Computed values

| crystal | system | functional | remark | result |
|---|---|---|---|---|
| free-standing (001) slab of polar orthorhombic (Pca21) ZrO₂ with 6 cation layers | P ∥ c, 1 H₂O(ads) per face and 1 H⁺ transferred (+ face → − face) per 27 Å² cell | HSE06 on r2SCAN+rVV10 geometries | not checked against measurements; rough, as the bare film leaves this phase | E_ads(H₂O) per cell vs. the bare slab (negative = favourable) -2.586 eV |
| free-standing (001) slab of polar orthorhombic (Pca21) Hf₀.₅Zr₀.₅O₂ with 6 cation layers | polar c axis, layer-by-layer Hf/Zr ordering, NH₂⁻ and H⁺ adsorbed on the positive and negative faces respectively, each at 1 per 26 Å² | r2SCAN+rVV10 | not checked against measurements; rough, as the bare film leaves this phase | total-energy change per pair of compensating surface charges, relative to the bare film, with NH₃ consumed (negative if favored) -0.892 eV |